Relaxed structures from a DFT study of an O vacancy near the interface of amorphous SiO2 on β-Ga2O3(-201)

They can include metastable forms and reference structures, such as a clean host or a free molecule. Learned potentials proposed many of the starting structures, and made any amorphous part.

A periodic cell (Ga60O155Si33), relaxed in r2SCAN:
248
Lattice="10.5862 0 0 0.3246 10.5813 0 0 0 27.0751" pbc="T T T"
Ga 8.002 0.588 0.379
Ga 4.097 6.839 0.396
Ga 10.283 2.88 0.636
Ga 1.78 4.752 0.699
O 9.795 1.098 0.818
O 3.529 5.15 0.876
O 5.841 7.173 0.919
O 8.057 9.384 0.87
O 8.987 6.529 1.01
O 1.436 3.024 1.135
O 2.058 0.339 1.23
O 10.768 8.892 1.238
Ga 6.388 8.842 1.338
O 6.94 1.637 1.394
O 6.308 4.466 1.447
O 3.019 8.011 1.4
O 4.117 2.366 1.473
O 9.075 3.859 1.534
O 5.129 10.104 1.497
O 0.838 5.987 1.652
Ga 4.577 4.068 2.223
Ga 0.167 0.075 2.275
Ga 5.321 1.2 2.33
Ga 7.457 3.228 2.288
Ga 6.605 6.091 2.324
Ga 9.05 8.456 2.25
Ga 2.484 2.086 2.422
Ga 1.461 7.543 2.447
Ga 3.533 9.604 2.43
Ga 9.705 5.451 2.508
O 7.234 7.988 2.967
O 9.535 10.049 3.234
O 0.799 1.515 3.315
O 1.712 9.309 3.326
O 5.796 2.857 3.437
O 2.999 3.658 3.413
O 7.981 5.305 3.428
O 5.096 5.664 3.375
O 10.072 7.283 3.385
O 3.499 0.725 3.458
O 6.382 0.075 3.604
O 8.55 2.264 3.619
O 0.147 4.363 3.695
O 4.57 8.519 3.652
O 2.336 6.51 3.764
Ga 8.045 0.594 4.152
Ga 10.237 2.673 4.198
Ga 1.852 4.8 4.226
Ga 4.059 6.859 4.245
Ga 6.227 9.022 4.256
Ga 5.607 3.063 5.246
Ga 1.55 9.415 5.223
Ga 3.421 0.913 5.308
Ga 7.797 5.211 5.278
Ga 9.943 7.314 5.263
O 5.109 1.387 5.848
O 7.299 3.537 5.828
O 1.044 7.75 5.821
O 3.231 9.81 5.837
O 9.491 5.637 5.861
O 8.726 8.519 5.921
O 0.061 0.034 5.981
O 7.906 0.704 6.019
O 4.441 4.242 6.032
O 6.596 6.42 5.964
O 2.249 2.122 6.052
O 10.097 2.798 6.059
O 1.673 4.897 6.082
O 3.858 7.017 6.08
O 6.025 9.154 6.068
Ga 5.075 5.781 7.043
Ga 2.083 6.653 7.049
Ga 9.403 10.025 7.004
Ga 6.112 0.339 7.1
Ga 0.698 1.549 7.084
Ga 8.317 2.448 7.056
Ga 2.891 3.644 7.07
Ga 10.511 4.534 7.113
Ga 7.218 7.919 7.068
Ga 4.249 8.778 7.117
O 3.287 5.387 8.046
O 7.64 9.658 8.045
O 9.514 1.188 8.066
O 6.788 1.857 8.111
O 8.941 3.956 8.124
O 0.567 6.067 8.144
O 5.462 7.522 8.069
O 2.703 8.152 8.108
O 4.868 10.342 8.09
O 1.086 3.295 8.156
O 8.292 6.829 8.212
O 10.448 8.914 8.175
O 1.72 0.455 8.293
O 3.914 2.601 8.319
O 6.112 4.721 8.253
Ga 9.954 7.275 8.832
Ga 1.53 9.362 8.829
Ga 3.391 0.934 8.945
Ga 5.61 3.054 8.867
Ga 7.787 5.179 8.869
Ga 9.406 1.21 9.921
Ga 3.15 5.426 9.859
Ga 5.273 7.616 9.944
Ga 7.482 9.741 9.925
Ga 0.873 3.412 10.057
O 9.237 10.087 10.321
O 6.993 8.043 10.377
O 0.474 1.69 10.543
O 4.804 5.914 10.466
O 2.593 3.838 10.587
O 5.614 3.159 10.71
O 7.644 5.338 10.693
O 9.847 7.273 10.693
O 4.192 8.886 10.65
O 1.337 9.28 10.657
O 6.027 0.27 10.804
O 3.209 1.116 10.758
O 10.228 4.476 10.965
O 2.123 6.528 10.985
O 8.354 2.063 11.245
Ga 10.243 9.097 11.634
Ga 5.897 4.838 11.739
Ga 0.327 6.073 11.723
Ga 7.926 7.024 11.663
Ga 2.698 8.409 11.733
Ga 1.511 0.723 11.916
Ga 6.485 1.781 11.854
Ga 3.622 2.726 11.925
Ga 4.718 10.405 11.932
Ga 8.494 4.038 12.185
O 8.615 8.641 12.453
O 10.415 0.108 12.621
O 6.331 6.452 12.646
O 4.854 1.554 12.739
O 4.248 4.367 12.71
Ga 2.999 5.68 12.688
O 2.968 10.03 12.666
O 1.995 2.299 12.897
O 0.721 7.848 12.853
Ga 9.142 1.339 12.951
O 1.299 5.126 13.031
O 3.608 7.329 13.003
O 8.951 5.985 13.085
O 5.691 9.317 13.195
O 7.513 0.712 13.489
O 9.72 2.998 13.455
Ga 7.464 9.488 13.578
Ga 5.327 7.577 13.733
Ga 0.884 3.476 13.769
Si 0.685 7.888 14.494
Si 8.504 6.66 14.551
O 7.397 7.848 14.606
O 1.018 9.405 14.966
O 1.745 6.833 15.089
O 9.852 7.376 15.109
O 4.814 7.261 15.438
O 1.032 4.112 15.479
O 8.014 5.394 15.549
O 9.378 0.458 15.664
O 7.742 2.665 15.818
Si 1.632 5.503 16.01
Si 0.632 10.496 16.074
O 1.275 1.222 16.25
O 5.702 4.244 16.316
Si 7.298 4.152 16.253
O 3.201 5.281 16.347
Si 8.194 1.23 16.46
O 3.456 2.783 16.701
Si 4.822 8.048 16.787
O 6.921 0.33 16.896
Si 4.193 4.192 16.947
O 3.892 9.406 16.887
O 6.356 8.482 17.19
O 0.72 5.947 17.277
Si 2.171 2.037 17.352
O 0.627 9.69 17.462
O 8.932 1.673 17.841
O 7.867 4.162 17.983
Si 6.752 9.798 18.013
O 4.218 7.189 18.055
O 1.288 2.999 18.336
O 2.885 1.01 18.356
Si 3.797 10.104 18.357
O 4.399 4.567 18.53
O 9.098 6.336 18.729
Si 10.74 6.309 18.715
O 5.376 10.192 18.837
Si 8.402 2.75 18.877
O 6.413 6.244 18.876
Si 4.79 6.066 19.035
Si 1.024 9.26 18.959
O 8.007 9.537 19.022
Si 7.794 5.52 19.11
O 0.634 7.729 19.241
O 2.621 9.355 19.227
O 7.024 2.3 19.573
Si 0.648 3.566 19.712
O 0.668 5.177 19.739
O 9.657 3.131 19.776
O 10.576 10.159 19.856
Si 9.022 9.846 20.256
O 7.778 4.841 20.55
O 4.289 6.283 20.541
O 8.109 0.538 21.049
Si 6.903 1.594 21.057
O 1.341 3.107 21.076
O 5.459 0.918 21.26
O 9.095 8.613 21.303
O 3.29 10.335 21.727
Si 7.217 4.371 22.02
O 7.258 2.757 22.118
Si 4.339 5.703 22.058
Si 4.113 0.859 22.167
O 3.514 2.344 22.181
O 5.67 4.781 22.166
O 2.987 4.849 22.349
Si 2.303 3.382 22.352
O 0.876 8.835 22.552
Si 9.812 8.714 22.765
Si 2.157 9.822 22.837
O 8.221 5.029 23.077
O 4.487 6.922 23.089
O 1.184 0.628 23.32
O 9.252 10.073 23.463
O 9.294 7.408 23.57
O 4.577 0.532 23.677
O 1.444 3.139 23.727
O 3.079 9.235 24.021
Si 8.266 6.267 24.131
O 6.738 6.683 24.348
Si 0.895 1.766 24.41
Si 5.229 7.226 24.519
O 9.897 1.646 24.729
Si 4.405 9.947 24.669
O 5.523 8.812 24.766
Si 8.988 0.271 24.883
O 8.787 5.756 25.548
O 7.669 0.725 25.659
O 4.272 6.695 25.676
O 1.619 1.471 25.84
O 9.948 9.701 25.852
O 4.06 10.578 26.114
O 0.251 7.237 26.268
O 1.813 9.402 26.317
Si 2.236 0.209 26.677
O 0.167 4.621 26.685
Si 9.83 6.028 26.74
Si 0.383 8.786 26.668

A periodic cell (Ga60O155Si33, charge +1, net moment 1 μB), relaxed in r2SCAN:
248
Lattice="10.5862 0 0 0.3246 10.5813 0 0 0 27.0751" pbc="T T T"
Ga 7.995 0.589 0.362
Ga 4.088 6.835 0.377
Ga 10.275 2.88 0.612
Ga 1.771 4.753 0.682
O 9.785 1.1 0.815
O 3.518 5.152 0.878
O 5.83 7.169 0.91
O 8.053 9.386 0.865
O 8.979 6.525 1.002
O 1.423 3.031 1.138
O 2.049 0.342 1.224
O 10.759 8.889 1.233
Ga 6.381 8.839 1.307
O 6.939 1.633 1.391
O 6.301 4.468 1.443
O 3.015 8.009 1.391
O 4.11 2.369 1.466
O 9.074 3.851 1.535
O 5.128 10.104 1.487
O 0.837 5.978 1.658
Ga 4.569 4.072 2.212
Ga 9.041 8.459 2.242
Ga 0.158 0.08 2.26
Ga 5.316 1.201 2.312
Ga 7.451 3.227 2.273
Ga 6.597 6.094 2.315
Ga 2.476 2.089 2.41
Ga 1.454 7.546 2.425
Ga 3.525 9.607 2.405
Ga 9.699 5.449 2.49
O 7.222 7.992 2.958
O 9.53 10.049 3.236
O 0.793 1.511 3.316
O 1.704 9.31 3.315
O 3.494 0.726 3.446
O 5.791 2.859 3.43
O 2.995 3.657 3.414
O 7.976 5.31 3.424
O 5.093 5.666 3.377
O 10.06 7.283 3.379
O 6.367 0.089 3.608
O 8.533 2.274 3.631
O 10.714 4.375 3.707
O 4.549 8.532 3.652
O 2.317 6.526 3.769
Ga 8.036 0.597 4.138
Ga 10.229 2.676 4.179
Ga 1.842 4.807 4.202
Ga 4.047 6.866 4.224
Ga 6.212 9.029 4.232
Ga 5.611 3.058 5.232
Ga 9.942 7.306 5.245
Ga 1.547 9.414 5.198
Ga 3.426 0.911 5.286
Ga 7.796 5.204 5.263
O 7.293 3.54 5.848
O 1.03 7.761 5.833
O 3.218 9.819 5.838
O 5.104 1.392 5.858
O 9.478 5.643 5.881
O 8.734 8.502 5.941
O 0.063 0.024 5.989
O 7.902 0.697 6.019
O 4.453 4.235 6.04
O 6.601 6.405 5.979
O 2.26 2.114 6.053
O 10.098 2.795 6.053
O 1.673 4.897 6.069
O 3.858 7.019 6.069
O 6.027 9.153 6.054
Ga 8.322 2.438 7.04
Ga 2.902 3.639 7.049
Ga 5.076 5.779 7.032
Ga 2.084 6.655 7.022
Ga 9.404 10.017 6.994
Ga 6.113 0.333 7.086
Ga 0.705 1.538 7.06
Ga 10.518 4.529 7.089
Ga 7.218 7.91 7.054
Ga 4.244 8.779 7.087
O 3.284 5.389 8.026
O 7.637 9.647 8.044
O 9.515 1.19 8.062
O 6.798 1.846 8.128
O 1.105 3.292 8.131
O 8.957 3.937 8.143
O 0.574 6.06 8.146
O 5.46 7.535 8.053
O 2.703 8.149 8.111
O 4.87 10.334 8.089
O 10.424 8.93 8.215
O 1.71 0.466 8.311
O 3.916 2.606 8.341
O 6.099 4.727 8.288
O 8.267 6.819 8.254
Ga 9.951 7.264 8.81
Ga 1.527 9.364 8.821
Ga 3.394 0.927 8.937
Ga 5.616 3.044 8.869
Ga 7.789 5.153 8.859
Ga 3.108 5.472 9.823
Ga 9.378 1.268 9.903
Ga 5.25 7.687 9.901
Ga 7.471 9.737 9.906
Ga 0.931 3.402 9.999
O 4.767 5.982 10.408
O 6.977 8.039 10.398
O 9.185 10.175 10.38
O 0.433 1.738 10.567
O 2.611 3.873 10.58
O 4.168 8.93 10.639
O 5.661 3.193 10.74
O 7.651 5.233 10.742
O 9.817 7.284 10.681
O 1.318 9.316 10.66
O 5.997 0.272 10.765
O 3.184 1.143 10.757
O 10.302 4.539 10.877
O 2.123 6.577 10.966
O 8.331 2.194 11.258
Ga 5.778 4.927 11.614
Ga 10.228 9.137 11.625
Ga 0.372 6.153 11.695
Ga 7.926 7.02 11.668
Ga 2.686 8.433 11.733
Ga 6.466 1.733 11.834
Ga 1.497 0.737 11.909
Ga 3.602 2.736 11.93
Ga 4.694 10.411 11.933
Ga 8.775 4.076 11.953
O 8.627 8.632 12.463
O 10.401 0.142 12.63
O 6.326 6.403 12.629
O 4.841 1.562 12.729
O 4.24 4.389 12.686
Ga 2.989 5.702 12.723
O 2.951 10.047 12.673
O 0.715 7.861 12.836
O 1.982 2.317 12.898
Ga 9.134 1.369 12.969
O 1.287 5.136 12.994
O 8.928 5.934 13.047
O 3.628 7.343 12.974
O 5.693 9.308 13.168
O 7.486 0.724 13.405
O 9.71 3.06 13.381
Ga 7.459 9.483 13.562
Ga 5.346 7.565 13.736
Ga 0.887 3.499 13.775
Si 8.482 6.61 14.528
Si 0.661 7.883 14.483
O 7.373 7.805 14.556
O 0.972 9.4 14.953
O 1.735 6.831 15.055
O 9.829 7.338 15.066
O 4.796 7.25 15.422
O 0.986 4.139 15.469
O 7.989 5.358 15.522
O 9.347 0.467 15.633
O 7.718 2.65 15.801
Si 1.616 5.518 16.008
Si 0.599 10.496 16.067
O 1.243 1.22 16.234
Si 7.274 4.131 16.262
O 5.678 4.229 16.303
O 3.184 5.275 16.313
Si 8.17 1.223 16.466
O 3.42 2.782 16.674
Si 4.802 8.038 16.776
O 6.902 0.315 16.885
Si 4.167 4.184 16.935
O 3.87 9.393 16.868
O 6.34 8.473 17.165
Si 2.147 2.028 17.343
O 0.713 5.983 17.265
O 0.59 9.684 17.448
O 8.918 1.667 17.834
O 7.847 4.149 17.968
O 4.197 7.177 18.037
Si 6.732 9.781 18.006
O 2.873 1.001 18.333
O 1.265 2.991 18.322
Si 3.774 10.091 18.341
O 4.364 4.561 18.514
O 9.076 6.324 18.705
Si 10.718 6.312 18.709
O 5.352 10.17 18.822
Si 8.385 2.74 18.878
O 6.389 6.228 18.853
Si 4.765 6.057 19.025
Si 0.992 9.262 18.952
O 7.986 9.525 19.012
Si 7.772 5.513 19.1
O 0.597 7.733 19.241
O 2.591 9.35 19.205
O 7.002 2.292 19.559
Si 0.633 3.561 19.704
O 0.653 5.173 19.716
O 9.642 3.127 19.769
O 10.548 10.167 19.842
Si 8.997 9.841 20.252
O 7.759 4.831 20.535
O 4.268 6.279 20.528
O 8.079 0.531 21.04
Si 6.874 1.589 21.048
O 1.331 3.106 21.064
O 5.43 0.915 21.24
O 9.079 8.607 21.294
O 3.265 10.332 21.717
Si 7.196 4.366 22.011
Si 4.319 5.702 22.05
O 7.233 2.753 22.105
Si 4.09 0.854 22.158
O 3.495 2.339 22.181
O 5.651 4.782 22.151
Si 2.287 3.381 22.346
O 2.969 4.849 22.34
O 0.859 8.832 22.543
Si 9.796 8.709 22.757
Si 2.139 9.817 22.832
O 8.204 5.025 23.063
O 4.47 6.924 23.076
O 1.167 0.622 23.323
O 9.236 10.069 23.453
O 9.279 7.404 23.563
O 4.569 0.518 23.662
O 1.421 3.138 23.717
O 3.063 9.23 24.016
Si 8.248 6.263 24.117
O 6.721 6.68 24.336
Si 0.874 1.767 24.402
Si 5.212 7.221 24.508
O 9.876 1.646 24.723
Si 4.389 9.943 24.661
O 5.502 8.804 24.777
Si 8.97 0.269 24.87
O 8.769 5.751 25.536
O 7.65 0.721 25.649
O 4.256 6.676 25.662
O 1.593 1.48 25.84
O 9.929 9.703 25.848
O 3.717 0.004 26.103
O 0.239 7.236 26.264
O 1.798 9.405 26.313
Si 2.219 0.215 26.664
O 0.155 4.621 26.677
Si 9.812 6.027 26.722
Si 0.368 8.787 26.657

A periodic cell (Ga60O155Si33, charge +1, net moment 1 μB), relaxed in r2SCAN:
248
Lattice="10.5862 0 0 0.3246 10.5813 0 0 0 27.0751" pbc="T T T"
Ga 7.976 0.633 0.343
Ga 4.075 6.87 0.368
Ga 10.256 2.924 0.618
Ga 1.751 4.793 0.689
O 9.766 1.143 0.805
O 3.497 5.196 0.891
O 5.81 7.214 0.918
O 8.031 9.433 0.863
O 8.956 6.562 1.005
O 1.408 3.066 1.131
O 2.04 0.366 1.212
O 10.738 8.924 1.232
Ga 6.361 8.885 1.312
O 6.92 1.678 1.379
O 3.003 8.046 1.386
O 4.091 2.417 1.466
O 9.056 3.895 1.544
O 6.277 4.518 1.451
O 5.109 10.149 1.494
O 0.816 6.02 1.664
Ga 4.546 4.118 2.219
Ga 9.019 8.507 2.243
Ga 0.136 0.121 2.251
Ga 5.297 1.247 2.308
Ga 7.427 3.271 2.27
Ga 6.571 6.143 2.328
Ga 2.456 2.132 2.407
Ga 1.441 7.588 2.42
Ga 3.504 9.65 2.402
Ga 9.673 5.499 2.5
O 7.198 8.046 2.966
O 9.506 10.098 3.233
O 0.767 1.558 3.303
O 1.685 9.351 3.306
O 3.465 0.774 3.442
O 5.766 2.907 3.431
O 2.971 3.702 3.422
O 7.949 5.364 3.434
O 5.072 5.712 3.398
O 10.033 7.333 3.386
O 6.341 0.141 3.607
O 8.506 2.322 3.63
O 10.693 4.425 3.709
O 4.524 8.581 3.66
O 2.296 6.576 3.777
Ga 8.011 0.645 4.135
Ga 10.205 2.725 4.169
Ga 1.819 4.857 4.209
Ga 4.023 6.917 4.239
Ga 6.184 9.085 4.239
Ga 5.573 3.119 5.231
Ga 1.528 9.455 5.188
Ga 3.388 0.979 5.28
Ga 7.756 5.264 5.275
Ga 9.916 7.361 5.252
O 1.002 7.815 5.846
O 3.191 9.883 5.833
O 5.062 1.455 5.857
O 7.255 3.597 5.851
O 9.439 5.704 5.883
O 0.039 0.061 5.962
O 7.857 0.744 6.013
O 2.219 2.18 6.045
O 10.067 2.858 6.039
O 6.568 6.471 5.998
O 8.712 8.546 5.981
O 4.429 4.292 6.076
O 1.641 4.964 6.077
O 3.823 7.088 6.087
O 6.005 9.216 6.062
Ga 0.67 1.582 7.038
Ga 8.297 2.485 7.028
Ga 9.385 10.076 6.997
Ga 6.079 0.388 7.078
Ga 2.847 3.712 7.059
Ga 10.479 4.592 7.082
Ga 5.034 5.857 7.051
Ga 2.046 6.725 7.056
Ga 7.191 7.966 7.081
Ga 4.203 8.857 7.09
O 9.513 1.205 7.994
O 6.739 1.924 8.114
O 1.066 3.353 8.128
O 8.921 3.998 8.125
O 3.244 5.462 8.056
O 0.516 6.124 8.146
O 5.43 7.625 8.061
O 2.658 8.248 8.122
O 7.604 9.712 8.068
O 4.837 10.401 8.101
O 1.673 0.535 8.321
O 3.851 2.664 8.337
O 6.076 4.827 8.312
O 8.213 6.859 8.323
O 10.368 8.993 8.274
Ga 5.544 3.146 8.787
Ga 9.905 7.319 8.846
Ga 7.772 5.176 8.926
Ga 1.469 9.447 8.857
Ga 3.354 0.983 8.956
Ga 9.282 1.462 9.849
Ga 3.032 5.608 9.867
Ga 5.233 7.821 9.894
Ga 7.461 9.832 9.925
Ga 0.909 3.445 9.991
O 4.709 6.127 10.381
O 6.958 8.134 10.445
O 9.12 10.361 10.465
O 0.366 1.818 10.616
O 2.572 3.974 10.583
O 5.505 3.368 10.686
O 1.981 6.848 10.721
O 9.74 7.357 10.734
O 4.154 9.038 10.678
O 1.246 9.506 10.718
O 5.944 0.345 10.778
O 3.142 1.226 10.774
O 7.609 5.193 10.841
O 10.3 4.629 10.872
Ga 6.233 1.927 11.646
Ga 5.646 5.103 11.583
Ga 0.458 6.246 11.62
Ga 7.934 7.107 11.7
Ga 2.629 8.483 11.689
Ga 10.154 9.297 11.683
Ga 1.417 0.776 11.918
Ga 3.506 2.851 11.927
Ga 8.87 4.163 12.023
Ga 4.652 10.479 12.003
O 7.896 2.479 12.099
O 6.317 6.489 12.63
O 8.595 8.728 12.552
O 10.294 0.27 12.732
O 4.79 1.664 12.736
O 2.908 10.088 12.69
O 4.221 4.489 12.772
O 0.738 7.876 12.83
O 1.975 2.341 12.924
O 1.355 5.157 12.903
O 3.638 7.39 12.89
O 8.875 5.898 13.067
Ga 9.024 1.46 13.292
Ga 3.016 5.778 13.301
O 5.767 9.416 13.258
O 9.763 3.167 13.448
Ga 5.33 7.67 13.686
Ga 0.921 3.553 13.77
Ga 7.52 9.45 13.853
O 7.719 0.572 14.352
Si 0.753 7.817 14.468
Si 8.544 6.551 14.583
O 7.449 7.742 14.657
O 1.867 6.68 14.938
O 1.161 9.267 15.005
O 9.949 7.226 15.064
O 4.77 7.252 15.349
O 1.014 4.123 15.485
O 8.08 5.304 15.556
O 9.649 0.433 15.71
O 7.795 2.615 15.697
Si 1.707 5.446 16.043
Si 8.15 1.019 16.132
Si 0.804 10.371 16.138
O 3.288 5.148 16.219
O 1.525 1.024 16.316
Si 7.366 4.048 16.252
O 5.766 4.184 16.285
O 6.936 0.076 16.742
O 3.563 2.669 16.7
Si 4.855 7.952 16.761
Si 4.274 4.087 16.926
O 3.963 9.325 16.914
O 6.404 8.287 17.165
O 0.893 6.051 17.278
Si 2.342 1.886 17.423
O 0.751 9.491 17.478
O 8.743 1.494 17.662
O 7.907 4.054 17.936
Si 6.845 9.627 17.949
O 4.244 7.038 17.973
O 1.398 2.862 18.32
Si 3.912 9.982 18.413
O 3.088 0.924 18.465
O 4.411 4.475 18.501
O 9.142 6.242 18.623
Si 8.379 2.555 18.749
Si 0.194 6.241 18.714
O 5.502 10 18.846
O 6.456 6.108 18.867
O 8.122 9.393 18.933
Si 4.832 5.969 19.009
Si 1.104 9.137 19.006
Si 7.858 5.407 19.074
O 0.676 7.619 19.348
O 2.707 9.239 19.25
O 6.999 2.251 19.527
O 9.678 2.908 19.615
O 0.641 5.018 19.642
Si 0.644 3.406 19.653
O 10.644 10.08 19.84
Si 9.072 9.771 20.201
O 7.906 4.768 20.529
O 4.302 6.239 20.491
O 8.12 0.476 20.939
Si 6.909 1.532 21.005
O 1.305 3.014 21.053
O 5.473 0.847 21.25
O 9.111 8.569 21.283
O 3.29 10.273 21.722
Si 7.262 4.308 21.976
Si 4.359 5.641 22.006
Si 4.117 0.802 22.146
O 3.515 2.284 22.121
O 7.283 2.692 22.07
O 5.713 4.743 22.067
Si 2.304 3.321 22.298
O 3.005 4.78 22.263
O 0.864 8.801 22.559
Si 9.798 8.686 22.756
Si 2.153 9.778 22.836
O 8.222 4.976 23.071
O 4.471 6.846 23.059
O 1.193 0.592 23.316
O 9.234 10.055 23.441
O 9.264 7.384 23.559
O 4.559 0.5 23.669
O 1.459 3.109 23.687
O 3.068 9.186 24.023
Si 8.242 6.231 24.107
O 6.709 6.63 24.312
Si 0.898 1.749 24.381
Si 5.207 7.185 24.486
O 9.897 1.637 24.691
O 5.512 8.771 24.736
Si 4.394 9.909 24.657
Si 8.968 0.279 24.849
O 8.748 5.753 25.544
O 7.653 0.757 25.624
O 4.25 6.675 25.657
O 1.618 1.48 25.822
O 9.907 9.721 25.849
O 4.046 10.541 26.105
O 10.799 7.258 26.265
O 1.778 9.416 26.307
Si 2.223 0.214 26.656
O 10.723 4.653 26.688
Si 9.786 6.053 26.727
Si 0.346 8.809 26.656
